Relaxed structures from a DFT study of the reaction N-H* + Sb(NMe2)3 → N-Sb(NMe2)2* + HNMe2 (first ligand exchange) on β-Si3N4(0001) with 6.0 NH2 and 6.0 NH per nm²

They can include metastable forms and reference structures, such as a clean host or a free molecule. Learned potentials proposed many of the starting structures, and made any amorphous part.

A slab (C6H63N72SbSi45), relaxed in r2SCAN+rVV10 with the first 60 atoms held:
187
Lattice="13.1581 0 0 -6.5791 11.3953 0 0 0 27.5" pbc="T T F"
H 10.907 0.976 6
H 6.859 1.361 6
H 1.971 1.461 6
H 4.328 4.775 6
H 0.28 5.159 6
H 8.55 5.26 6
H -2.251 8.573 6
H 6.859 8.958 6
H 1.971 9.058 6
H 4.546 1.866 6.36
H -0.657 2.727 6.36
H 9.269 3.005 6.359
H -2.033 5.664 6.36
H 5.922 6.525 6.36
H 2.689 6.803 6.359
H 4.546 9.463 6.36
H -0.657 10.323 6.36
H -3.89 10.602 6.359
N 8.772 0 7.197
Si 10.487 0.212 7.197
Si 7.731 1.379 7.197
Si 1.52 2.207 7.197
N -0.203 2.392 7.197
N 4.609 2.426 7.197
N 8.752 2.779 7.197
N 2.193 3.798 7.197
Si 3.908 4.011 7.197
Si 1.152 5.177 7.197
Si 8.099 6.006 7.197
N -1.97 6.225 7.197
N 6.376 6.191 7.197
N 2.173 6.577 7.197
N -4.386 7.597 7.197
Si -2.672 7.809 7.197
Si 7.731 8.975 7.197
Si 1.52 9.804 7.197
N -0.203 9.989 7.197
N 4.609 10.023 7.197
N -4.406 10.375 7.197
N 4.386 0 8.649
N 10.985 1.02 8.649
N 1.97 1.372 8.649
N 6.783 1.406 8.649
Si 5.059 1.591 8.649
Si -1.152 2.42 8.649
Si 9.251 3.586 8.649
N -2.193 3.799 8.649
N 4.406 4.818 8.649
N 0.203 5.205 8.649
N 8.549 5.171 8.649
Si -1.52 5.389 8.649
Si 5.427 6.218 8.649
Si 2.672 7.384 8.649
N 4.386 7.597 8.649
N -2.173 8.617 8.649
N 1.97 8.969 8.649
N 6.782 9.003 8.649
Si 5.059 9.188 8.649
Si -1.152 10.017 8.649
Si -3.908 11.183 8.649
Si 10.493 0.199 10.101
Si 7.739 1.39 10.101
Si 1.506 2.209 10.101
N -0.219 2.392 10.094
N 4.618 2.415 10.093
N 8.76 2.792 10.094
N 2.194 3.799 10.131
Si 3.915 4 10.102
Si 1.16 5.19 10.101
Si 8.084 6.007 10.101
N -1.962 6.211 10.094
N 6.358 6.191 10.098
N 2.183 6.592 10.097
N -4.387 7.597 10.131
Si -2.666 7.796 10.101
Si 7.737 8.987 10.103
Si 1.506 9.803 10.103
N -0.218 9.987 10.092
N 4.618 10.007 10.098
N -4.401 10.389 10.093
N 2.193 11.394 10.131
Si -1.167 10.007 11.549
Si -3.91 11.201 11.55
N 4.386 0.001 11.636
N 10.989 1 11.554
N 1.951 1.376 11.554
N 6.795 1.42 11.554
Si 5.076 1.586 11.551
Si -1.165 2.407 11.554
Si 9.245 3.602 11.555
N -2.194 3.798 11.648
N 4.412 4.8 11.561
N 0.218 5.218 11.554
N 8.529 5.176 11.555
Si -1.503 5.385 11.555
Si 5.417 6.206 11.562
Si 2.666 7.399 11.562
N -2.168 8.6 11.554
N 1.951 8.973 11.562
N 6.797 9.017 11.562
Si 5.076 9.185 11.563
N 4.386 7.597 11.659
N -0.158 2.419 12.934
N 4.558 2.443 12.934
N 8.75 2.725 12.935
N 6.426 6.22 12.946
N -2.012 6.253 12.935
N 2.171 6.521 12.946
N -0.166 10.028 12.93
N 4.563 10.053 12.945
N -4.392 10.324 12.931
Si 10.472 0.231 13.019
Si 7.72 1.364 13.019
Si 1.535 2.204 13.019
Si 3.896 4.015 13.018
Si 1.141 5.155 13.019
Si 8.124 6.008 13.02
Si -2.675 7.825 13.019
Si 7.737 8.965 13.019
Si 1.525 9.812 13.018
N 8.769 0.001 13.184
N 2.192 3.794 13.184
N -4.381 7.598 13.185
H 4.146 1.809 13.617
H 9.511 2.676 13.613
H -0.495 3.105 13.61
H -2.431 5.62 13.615
H 2.927 6.482 13.63
H 6.079 6.892 13.631
H 4.174 9.422 13.644
H -3.637 10.286 13.616
H -0.51 10.7 13.615
N 10.909 1.157 14.408
N 6.723 1.293 14.429
N 2.092 1.373 14.429
N 4.35 4.895 14.436
N 0.126 5.067 14.413
N 8.706 5.171 14.413
N -2.235 8.723 14.428
N 6.757 8.94 14.446
H 11.885 1.374 14.544
H 5.336 5.092 14.545
H 1.687 8.026 14.542
N 2.026 8.975 14.45
H 1.779 0.422 14.566
H 6.056 2.038 14.568
H 8.4 4.22 14.561
H -0.535 5.814 14.569
H -1.257 8.924 14.575
H 6.138 9.731 14.567
H 10.465 0.875 15.27
H 7.221 1.077 15.282
H 2.029 1.909 15.283
H 3.955 4.53 15.292
H 0.592 4.799 15.267
H 8.7 5.705 15.269
H -2.686 8.419 15.28
H 7.265 8.745 15.3
H 1.841 9.502 15.295
H 2.198 6.148 16.093
H 6.694 6.174 16.142
Sb 4.414 7.945 16.592
H 2.954 11.1 16.635
H 5.52 11.249 16.552
C 1.988 6.276 17.159
C 6.821 6.312 17.22
H 0.922 6.534 17.257
H 7.899 6.413 17.42
H 6.424 10.034 17.482
C 3.108 10.496 17.548
C 5.509 10.629 17.463
H 2.264 9.809 17.642
N 4.352 9.762 17.561
H 2.129 5.297 17.65
H 6.493 5.383 17.719
N 2.833 7.305 17.71
N 6.108 7.486 17.666
H 5.535 11.314 18.322
H 3.072 11.19 18.398
C 2.657 7.512 19.126
C 6.206 7.681 19.095
H 1.616 7.784 19.355
H 7.255 7.827 19.388
H 5.645 8.567 19.392
H 3.299 8.325 19.468
H 2.895 6.611 19.713
H 5.824 6.82 19.668

A slab (C6H63N72SbSi45), relaxed in r2SCAN+rVV10 with the first 60 atoms held:
187
Lattice="13.1581 0 0 -6.5791 11.3953 0 0 0 27.5" pbc="T T F"
H 10.907 0.976 6
H 6.859 1.361 6
H 1.971 1.461 6
H 4.328 4.775 6
H 0.28 5.159 6
H 8.55 5.26 6
H -2.251 8.573 6
H 6.859 8.958 6
H 1.971 9.058 6
H 4.546 1.866 6.36
H -0.657 2.727 6.36
H 9.269 3.005 6.359
H -2.033 5.664 6.36
H 5.922 6.525 6.36
H 2.689 6.803 6.359
H 4.546 9.463 6.36
H -0.657 10.323 6.36
H -3.89 10.602 6.359
N 8.772 0 7.197
Si 10.487 0.212 7.197
Si 7.731 1.379 7.197
Si 1.52 2.207 7.197
N -0.203 2.392 7.197
N 4.609 2.426 7.197
N 8.752 2.779 7.197
N 2.193 3.798 7.197
Si 3.908 4.011 7.197
Si 1.152 5.177 7.197
Si 8.099 6.006 7.197
N -1.97 6.225 7.197
N 6.376 6.191 7.197
N 2.173 6.577 7.197
N -4.386 7.597 7.197
Si -2.672 7.809 7.197
Si 7.731 8.975 7.197
Si 1.52 9.804 7.197
N -0.203 9.989 7.197
N 4.609 10.023 7.197
N -4.406 10.375 7.197
N 4.386 0 8.649
N 10.985 1.02 8.649
N 1.97 1.372 8.649
N 6.783 1.406 8.649
Si 5.059 1.591 8.649
Si -1.152 2.42 8.649
Si 9.251 3.586 8.649
N -2.193 3.799 8.649
N 4.406 4.818 8.649
N 0.203 5.205 8.649
N 8.549 5.171 8.649
Si -1.52 5.389 8.649
Si 5.427 6.218 8.649
Si 2.672 7.384 8.649
N 4.386 7.597 8.649
N -2.173 8.617 8.649
N 1.97 8.969 8.649
N 6.782 9.003 8.649
Si 5.059 9.188 8.649
Si -1.152 10.017 8.649
Si -3.908 11.183 8.649
N 8.772 0 10.132
Si 10.493 0.201 10.102
Si 7.738 1.39 10.102
Si 1.506 2.208 10.102
N -0.219 2.392 10.096
N 4.617 2.413 10.094
N 8.76 2.791 10.094
N 2.192 3.799 10.134
Si 3.914 3.998 10.102
Si 1.158 5.189 10.105
Si 8.085 6.006 10.1
N -1.961 6.211 10.095
N 6.361 6.191 10.092
N 2.179 6.591 10.094
N -4.386 7.597 10.132
Si -2.664 7.797 10.103
Si 7.739 8.988 10.102
Si 1.505 9.804 10.102
N -0.219 9.988 10.095
N 4.618 10.011 10.093
N -4.398 10.389 10.094
N 4.387 0 11.647
N 10.991 1.001 11.558
N 1.953 1.378 11.557
N 6.795 1.42 11.557
Si 5.075 1.588 11.556
Si -1.161 2.407 11.559
Si 9.246 3.6 11.555
N -2.192 3.797 11.65
N 4.413 4.801 11.555
N 0.217 5.221 11.564
N 8.529 5.173 11.554
Si -1.504 5.383 11.556
Si 5.413 6.209 11.55
Si 2.669 7.402 11.553
N 4.387 7.6 11.639
N -2.166 8.596 11.559
N 1.949 8.972 11.557
N 6.796 9.021 11.557
Si 5.076 9.185 11.554
Si -1.164 10.004 11.557
Si -3.911 11.2 11.555
N -0.151 2.425 12.939
N 4.562 2.452 12.937
N 8.757 2.721 12.936
N -2.032 6.242 12.937
N 6.419 6.233 12.929
N 2.193 6.521 12.934
N -0.16 10.016 12.94
N 4.558 10.045 12.937
N -4.396 10.315 12.934
Si 10.471 0.221 13.016
Si 7.722 1.362 13.021
Si 1.544 2.21 13.023
Si 3.903 4.028 13.022
Si 1.152 5.169 13.027
Si 8.11 6.011 13.011
Si -2.684 7.821 13.021
Si 7.724 8.961 13.02
Si 1.534 9.803 13.021
N 2.197 3.802 13.198
N 8.77 7.596 13.185
N 2.189 11.393 13.182
H 4.143 1.821 13.62
H 9.511 2.68 13.622
H -0.501 3.075 13.64
H -2.464 5.608 13.609
H 2.954 6.475 13.611
H 6.081 6.912 13.609
H 4.138 9.412 13.617
H -3.639 10.268 13.615
H -0.5 10.69 13.625
N 10.921 1.117 14.427
N 6.727 1.3 14.432
N 2.12 1.354 14.41
N 4.361 4.936 14.417
N 0.156 5.171 14.446
N 8.648 5.163 14.417
N -2.238 8.713 14.433
N 6.723 8.897 14.428
N 2.097 8.971 14.427
H 1.809 0.398 14.51
H 11.908 1.297 14.549
H 8.319 4.213 14.521
H 5.342 5.15 14.526
H -0.546 5.902 14.453
H 6.054 2.042 14.563
H 1.791 8.017 14.556
H -1.258 8.918 14.565
H 6.049 9.638 14.556
H 10.51 0.771 15.285
H 7.227 1.099 15.288
H 2.017 1.859 15.28
H 3.949 4.629 15.285
H 0.684 5.203 15.313
H 8.544 5.681 15.279
H -2.663 8.378 15.287
H 7.215 8.689 15.286
H 2.024 9.502 15.284
H -2.404 5.602 16.037
H 2.297 3.774 16.24
H 9.444 3.451 16.398
Sb -0.473 2.975 16.898
C -2.073 5.507 17.082
H -0.029 0.102 17.158
H -1.085 5.96 17.173
C 2.247 4.117 17.28
H 2.818 5.054 17.347
C 9.822 3.487 17.432
N -2.036 4.13 17.55
N 0.869 4.337 17.664
H -2.771 6.082 17.706
H 9.875 2.466 17.815
H 2.769 3.373 17.907
H 9.087 4.035 18.035
C 12.836 0.273 18.199
N -0.831 1.614 18.367
H 5.494 10.92 18.457
H 0.557 0.07 18.831
C 0.751 4.787 19.037
H 1.251 5.756 19.161
H -0.299 4.91 19.301
C 11.918 1.916 19.718
H -1.614 2.938 19.774
H 1.209 4.086 19.754
H 11.112 1.241 20.042
H -0.414 1.805 20.438

A slab (C6H63N72SbSi45), relaxed in r2SCAN+rVV10 with the first 60 atoms held:
187
Lattice="13.1581 0 0 -6.5791 11.3953 0 0 0 27.5" pbc="T T F"
H 10.907 0.976 6
H 6.859 1.361 6
H 1.971 1.461 6
H 4.328 4.775 6
H 0.28 5.159 6
H 8.55 5.26 6
H -2.251 8.573 6
H 6.859 8.958 6
H 1.971 9.058 6
H 4.546 1.866 6.36
H -0.657 2.727 6.36
H 9.269 3.005 6.359
H -2.033 5.664 6.36
H 5.922 6.525 6.36
H 2.689 6.803 6.359
H 4.546 9.463 6.36
H -0.657 10.323 6.36
H -3.89 10.602 6.359
N 8.772 0 7.197
Si 10.487 0.212 7.197
Si 7.731 1.379 7.197
Si 1.52 2.207 7.197
N -0.203 2.392 7.197
N 4.609 2.426 7.197
N 8.752 2.779 7.197
N 2.193 3.798 7.197
Si 3.908 4.011 7.197
Si 1.152 5.177 7.197
Si 8.099 6.006 7.197
N -1.97 6.225 7.197
N 6.376 6.191 7.197
N 2.173 6.577 7.197
N -4.386 7.597 7.197
Si -2.672 7.809 7.197
Si 7.731 8.975 7.197
Si 1.52 9.804 7.197
N -0.203 9.989 7.197
N 4.609 10.023 7.197
N -4.406 10.375 7.197
N 4.386 0 8.649
N 10.985 1.02 8.649
N 1.97 1.372 8.649
N 6.783 1.406 8.649
Si 5.059 1.591 8.649
Si -1.152 2.42 8.649
Si 9.251 3.586 8.649
N -2.193 3.799 8.649
N 4.406 4.818 8.649
N 0.203 5.205 8.649
N 8.549 5.171 8.649
Si -1.52 5.389 8.649
Si 5.427 6.218 8.649
Si 2.672 7.384 8.649
N 4.386 7.597 8.649
N -2.173 8.617 8.649
N 1.97 8.969 8.649
N 6.782 9.003 8.649
Si 5.059 9.188 8.649
Si -1.152 10.017 8.649
Si -3.908 11.183 8.649
N 8.772 0 10.132
Si 10.494 0.2 10.103
Si 7.739 1.39 10.102
Si 1.506 2.208 10.102
N -0.219 2.391 10.095
N 4.618 2.414 10.094
N 8.761 2.792 10.095
N 2.193 3.799 10.131
Si 3.914 3.999 10.102
Si 1.159 5.188 10.101
Si 8.085 6.006 10.102
N -1.962 6.211 10.095
N 6.36 6.19 10.095
N 2.18 6.59 10.094
N -4.386 7.597 10.131
Si -2.665 7.797 10.101
Si 7.738 8.987 10.101
Si 1.506 9.804 10.102
N -0.218 9.989 10.093
N 4.617 10.009 10.095
N -4.399 10.389 10.094
N 4.386 0.002 11.643
N 10.991 1.001 11.559
N 1.953 1.377 11.556
N 6.796 1.422 11.557
Si 5.076 1.587 11.555
Si -1.162 2.407 11.559
Si 9.246 3.602 11.557
N 4.412 4.8 11.557
N 0.215 5.217 11.555
N 8.53 5.174 11.557
Si -1.505 5.385 11.556
Si 5.416 6.206 11.556
Si 2.666 7.398 11.556
N 4.385 7.596 11.649
N -2.166 8.599 11.555
N 1.949 8.971 11.557
N 6.794 9.017 11.555
Si 5.074 9.183 11.556
Si -1.164 10.007 11.553
Si -3.911 11.201 11.553
N -2.193 3.798 11.65
N -0.156 2.417 12.94
N 4.564 2.449 12.938
N 8.754 2.726 12.941
N 6.421 6.221 12.938
N -2.02 6.25 12.938
N 2.178 6.515 12.937
N -0.161 10.028 12.935
N 4.556 10.044 12.938
N -4.4 10.323 12.933
Si 10.476 0.225 13.023
Si 7.723 1.365 13.021
Si 1.539 2.207 13.021
Si 3.901 4.022 13.019
Si 1.143 5.155 13.018
Si 8.115 6.008 13.02
Si -2.682 7.825 13.017
Si 7.729 8.962 13.014
Si 1.533 9.811 13.016
N 8.771 0.001 13.184
N 2.196 3.796 13.186
N -4.386 7.597 13.181
H 4.147 1.816 13.619
H 9.51 2.682 13.624
H -0.494 3.092 13.625
H -2.446 5.618 13.616
H 2.933 6.47 13.621
H 6.078 6.893 13.623
H 4.141 9.411 13.621
H -3.645 10.279 13.617
H -0.495 10.716 13.61
N 10.917 1.119 14.435
N 6.723 1.291 14.429
N 2.102 1.376 14.429
N 4.356 4.916 14.431
N 0.132 5.081 14.419
N 8.674 5.179 14.43
N -2.244 8.734 14.421
N 2.065 8.949 14.418
N 6.728 8.909 14.422
H -0.549 5.819 14.527
H 1.731 7.993 14.458
H -1.269 8.968 14.538
H 6.075 9.671 14.536
H 1.787 0.427 14.569
H 11.896 1.326 14.569
H 6.057 2.037 14.569
H 8.364 4.228 14.567
H 5.342 5.097 14.558
H 10.49 0.782 15.288
H 7.222 1.073 15.281
H 2.048 1.915 15.281
H 3.933 4.574 15.285
H 0.648 4.934 15.277
H 8.609 5.717 15.284
H -2.655 8.406 15.284
H 7.229 8.727 15.281
H 1.892 9.422 15.298
H 4.526 9.325 16.016
H -0.146 7.845 16.316
H 5.748 7.14 16.417
Sb 2.506 6.872 17.142
C 4.29 9.303 17.089
H -0.486 9.369 17.144
H 3.357 9.846 17.242
C -0.083 8.356 17.281
C 5.418 7.212 17.465
N 4.177 7.956 17.625
H 5.088 9.836 17.621
N 1.293 8.412 17.733
H 1.687 4.15 17.845
H 5.305 6.202 17.865
H 6.216 7.708 18.032
H -0.749 7.831 17.986
C 2.066 4.431 18.833
N 2.795 5.676 18.761
C 1.428 8.999 19.05
H 1.08 10.041 19.04
H 2.713 3.615 19.185
H 2.475 8.995 19.357
H 1.204 4.481 19.516
H 0.841 8.465 19.814
H 3.843 7.056 19.919
C 3.317 6.108 20.036
H 4.028 5.371 20.434
H 2.524 6.238 20.788

A slab (C6H63N72SbSi45), relaxed in r2SCAN+rVV10 with the first 60 atoms held:
187
Lattice="13.1581 0 0 -6.5791 11.3953 0 0 0 27.5" pbc="T T F"
H 10.907 0.976 6
H 6.859 1.361 6
H 1.971 1.461 6
H 4.328 4.775 6
H 0.28 5.159 6
H 8.55 5.26 6
H -2.251 8.573 6
H 6.859 8.958 6
H 1.971 9.058 6
H 4.546 1.866 6.36
H -0.657 2.727 6.36
H 9.268 3.005 6.359
H -2.033 5.664 6.36
H 5.922 6.525 6.36
H 2.69 6.803 6.359
H 4.546 9.463 6.36
H -0.657 10.323 6.36
H -3.89 10.602 6.359
N 8.772 0 7.197
Si 10.487 0.212 7.197
Si 7.731 1.378 7.197
Si 1.52 2.207 7.197
N -0.203 2.392 7.197
N 4.609 2.426 7.197
N 8.752 2.779 7.197
N 2.193 3.798 7.197
Si 3.908 4.011 7.197
Si 1.152 5.177 7.197
Si 8.099 6.006 7.197
N -1.97 6.225 7.197
N 6.376 6.19 7.197
N 2.173 6.577 7.197
N -4.386 7.597 7.197
Si -2.672 7.809 7.197
Si 7.731 8.975 7.197
Si 1.52 9.804 7.197
N -0.203 9.989 7.197
N 4.609 10.023 7.197
N -4.406 10.375 7.197
N 4.386 0 8.649
N 10.985 1.02 8.649
N 1.97 1.372 8.649
N 6.782 1.406 8.649
Si 5.059 1.591 8.649
Si -1.152 2.42 8.649
Si 9.251 3.586 8.649
N -2.193 3.798 8.649
N 4.406 4.818 8.649
N 0.203 5.205 8.649
N 8.549 5.171 8.649
Si -1.52 5.39 8.649
Si 5.427 6.218 8.649
Si 2.672 7.384 8.649
N 4.386 7.597 8.649
N -2.173 8.617 8.649
N 1.97 8.969 8.649
N 6.782 9.003 8.649
Si 5.059 9.188 8.649
Si -1.152 10.017 8.649
Si -3.908 11.183 8.649
N 8.772 -0.001 10.135
Si 10.493 0.2 10.103
Si 7.738 1.391 10.102
Si 1.505 2.208 10.102
N -0.22 2.392 10.094
N 4.616 2.413 10.092
N 8.76 2.792 10.094
N 2.193 3.799 10.132
Si 3.914 3.998 10.101
Si 1.159 5.19 10.103
Si 8.085 6.006 10.103
N -1.962 6.211 10.096
N 6.361 6.191 10.095
N 2.181 6.592 10.096
N -4.386 7.597 10.132
Si -2.665 7.797 10.102
Si 7.737 8.987 10.103
Si 1.506 9.804 10.105
N -0.219 9.987 10.094
N 4.617 10.01 10.096
N -4.401 10.389 10.094
N 4.383 -0.001 11.64
N 10.989 1.002 11.557
N 1.948 1.375 11.557
N 6.794 1.422 11.555
Si 5.074 1.584 11.551
Si -1.165 2.41 11.555
Si 9.246 3.601 11.557
N -2.193 3.799 11.647
N 4.414 4.8 11.555
N 0.218 5.223 11.559
N 8.531 5.175 11.557
Si -1.503 5.386 11.558
Si 5.417 6.207 11.556
Si 2.669 7.401 11.557
N -2.166 8.598 11.557
N 1.949 8.973 11.565
N 6.795 9.018 11.558
Si 5.074 9.186 11.559
Si -1.166 10.006 11.553
Si -3.914 11.199 11.555
N 4.387 7.598 11.65
N -0.155 2.432 12.934
N 4.55 2.443 12.928
N 8.753 2.725 12.938
N -2.015 6.249 12.94
N 6.424 6.223 12.937
N 2.189 6.516 12.938
N -0.164 10.033 12.935
N 4.553 10.051 12.94
N -4.401 10.321 12.937
Si 10.472 0.232 13.023
Si 7.718 1.367 13.022
Si 1.536 2.209 13.02
Si 3.898 4.018 13.012
Si 1.148 5.161 13.022
Si 8.118 6.007 13.021
Si -2.678 7.823 13.022
Si 7.73 8.958 13.017
Si 1.527 9.809 13.027
N 8.767 0.003 13.198
N 2.195 3.798 13.186
N -4.382 7.596 13.183
H 4.135 1.81 13.611
H 9.509 2.68 13.621
H -0.492 3.114 13.613
H -2.43 5.616 13.623
H 2.954 6.459 13.61
H 6.082 6.894 13.623
H 4.163 9.422 13.639
H -3.643 10.277 13.618
H -0.507 10.713 13.613
N 10.93 1.157 14.41
N 6.702 1.31 14.417
N 2.091 1.374 14.429
N 4.365 4.906 14.42
N 0.15 5.099 14.432
N 8.674 5.176 14.431
N -2.238 8.725 14.429
N 2.027 8.95 14.448
N 6.729 8.897 14.429
H 11.915 1.369 14.498
H 6.029 2.055 14.529
H 5.352 5.095 14.524
H 1.745 7.977 14.462
H 1.782 0.421 14.557
H 8.364 4.225 14.568
H -0.518 5.845 14.563
H -1.259 8.934 14.562
H 6.078 9.66 14.555
H 10.56 0.804 15.282
H 7.17 1.097 15.284
H 2.021 1.905 15.286
H 3.968 4.554 15.281
H 0.65 4.897 15.287
H 8.612 5.713 15.285
H -2.667 8.401 15.284
H 7.234 8.708 15.285
H 1.743 9.396 15.315
H 2.902 6.504 16.03
H 8.769 0.174 16.273
H 5.396 6.419 16.485
Sb 4.212 9.5 16.943
C 2.78 6.859 17.064
H 1.9 7.504 17.106
C 1.891 11.327 17.299
H 6.482 11.308 17.323
H 0.794 11.385 17.347
C 5.144 6.744 17.506
N 3.945 7.566 17.57
N 2.337 9.993 17.646
H 2.588 5.983 17.698
H 5.995 7.293 17.913
H 8.865 0.719 17.963
H 5.001 5.844 18.116
C 6.42 10.964 18.36
N 5.513 9.845 18.469
H -5.724 10.681 18.677
H 12.693 0.427 18.979
C 1.952 9.631 18.996
H 0.858 9.607 19.082
H 2.335 8.64 19.241
H 2.325 10.342 19.75
H 4.699 8.485 19.822
C 5.384 9.333 19.812
H 6.357 8.988 20.191
H 5.011 10.092 20.516

A slab (C4H56N71SbSi45), relaxed in r2SCAN+rVV10 with the first 60 atoms held:
177
Lattice="13.1581 0 0 -6.5791 11.3953 0 0 0 27.5" pbc="T T F"
H 10.907 0.976 6
H 6.859 1.361 6
H 1.971 1.461 6
H 4.328 4.775 6
H 0.28 5.159 6
H 8.55 5.26 6
H -2.251 8.573 6
H 6.859 8.958 6
H 1.971 9.058 6
H 4.546 1.866 6.36
H -0.657 2.727 6.36
H 9.269 3.005 6.359
H -2.033 5.664 6.36
H 5.922 6.525 6.36
H 2.689 6.803 6.359
H 4.546 9.463 6.36
H -0.657 10.323 6.36
H -3.89 10.602 6.359
N 8.772 0 7.197
Si 10.487 0.212 7.197
Si 7.731 1.379 7.197
Si 1.52 2.207 7.197
N -0.203 2.392 7.197
N 4.609 2.426 7.197
N 8.752 2.779 7.197
N 2.193 3.798 7.197
Si 3.908 4.011 7.197
Si 1.152 5.177 7.197
Si 8.099 6.006 7.197
N -1.97 6.225 7.197
N 6.376 6.191 7.197
N 2.173 6.577 7.197
N -4.386 7.597 7.197
Si -2.672 7.809 7.197
Si 7.731 8.975 7.197
Si 1.52 9.804 7.197
N -0.203 9.989 7.197
N 4.609 10.023 7.197
N -4.406 10.375 7.197
N 4.386 0 8.649
N 10.985 1.02 8.649
N 1.97 1.372 8.649
N 6.783 1.406 8.649
Si 5.059 1.591 8.649
Si -1.152 2.42 8.649
Si 9.251 3.586 8.649
N -2.193 3.799 8.649
N 4.406 4.818 8.649
N 0.203 5.205 8.649
N 8.549 5.171 8.649
Si -1.52 5.389 8.649
Si 5.427 6.218 8.649
Si 2.672 7.384 8.649
N 4.386 7.597 8.649
N -2.173 8.617 8.649
N 1.97 8.969 8.649
N 6.782 9.003 8.649
Si 5.059 9.188 8.649
Si -1.152 10.017 8.649
Si -3.908 11.183 8.649
N 8.774 0 10.131
Si 10.494 0.201 10.102
Si 7.738 1.389 10.103
Si 1.506 2.208 10.102
N -0.219 2.394 10.095
N 4.617 2.413 10.095
N 8.761 2.791 10.095
N 2.193 3.798 10.132
Si 3.915 3.998 10.102
Si 1.16 5.189 10.101
Si 8.085 6.006 10.101
N -1.962 6.212 10.094
N 6.36 6.189 10.094
N 2.182 6.589 10.093
N -4.387 7.597 10.131
Si -2.666 7.798 10.102
Si 7.738 8.988 10.102
Si 1.505 9.805 10.102
N -0.219 9.99 10.095
N 4.618 10.01 10.095
N -4.4 10.39 10.095
N 4.383 0.002 11.647
N 10.997 1.003 11.558
N 1.947 1.376 11.558
N 6.795 1.418 11.557
Si 5.077 1.587 11.557
Si -1.161 2.412 11.556
Si 9.246 3.6 11.556
N 4.412 4.799 11.557
N 0.217 5.22 11.557
N 8.531 5.173 11.555
Si -1.504 5.388 11.556
Si 5.416 6.205 11.555
Si 2.669 7.399 11.553
N 4.387 7.596 11.645
N -2.168 8.6 11.555
N 1.949 8.969 11.555
N 6.794 9.018 11.557
Si 5.075 9.183 11.556
Si -1.166 10.008 11.556
Si -3.914 11.199 11.557
N -2.192 3.8 11.651
N -0.156 2.438 12.943
N 4.567 2.452 12.94
N 8.756 2.716 12.935
N 6.422 6.219 12.936
N -2.02 6.252 12.937
N 2.184 6.522 12.936
N -0.163 10.02 12.938
N 4.553 10.042 12.938
N -4.407 10.321 12.938
Si 10.468 0.225 13.017
Si 7.718 1.357 13.026
Si 1.542 2.21 13.023
Si 3.902 4.024 13.022
Si 1.151 5.165 13.017
Si 8.116 6.01 13.015
Si -2.681 7.827 13.02
Si 7.724 8.958 13.019
Si 1.529 9.802 13.016
N 2.196 3.8 13.188
N -4.385 7.597 13.182
N 2.191 11.387 13.17
H 4.169 1.818 13.632
H 9.5 2.685 13.629
H -0.467 3.159 13.596
H -2.439 5.619 13.618
H 2.944 6.474 13.615
H 6.084 6.897 13.618
H 4.119 9.405 13.607
H -3.654 10.283 13.623
H -0.493 10.701 13.622
H 11.922 1.403 14.336
N 10.954 1.091 14.441
N 6.749 1.271 14.449
N 2.101 1.368 14.423
N 4.341 4.928 14.429
N 0.139 5.11 14.418
N 8.669 5.169 14.422
N -2.244 8.726 14.428
N 6.723 8.878 14.425
N 2.079 8.969 14.429
H 8.317 4.231 14.55
H -0.526 5.864 14.526
H 1.78 8.01 14.538
H 1.773 0.423 14.561
H 6.092 2.021 14.609
H 5.321 5.135 14.561
H -1.267 8.945 14.563
H 6.027 9.598 14.553
H 7.328 1.091 15.268
H 2.054 1.902 15.279
H 3.911 4.606 15.285
H 0.633 4.927 15.28
H 8.597 5.703 15.278
H -2.678 8.411 15.283
H 7.207 8.668 15.287
H 1.944 9.492 15.284
H 9.566 2.948 15.842
H -1.337 3.049 16.021
Sb 10.774 0.155 16.238
H 0.36 2.771 16.403
N 9.033 1.138 16.748
C 9.056 2.588 16.736
H 8.03 2.982 16.723
C -0.666 2.67 16.792
N 12.188 1.302 17.126
H 9.564 3.013 17.617
H 0.991 0.736 17.683
H -0.75 3.327 17.672
C 8.401 0.632 17.955
H 7.349 0.945 17.988
H 1.842 10.934 17.97
C -0.043 0.719 18.065
H 6.275 11.073 18.271
H 8.878 0.995 18.88
H -0.043 1.258 19.024
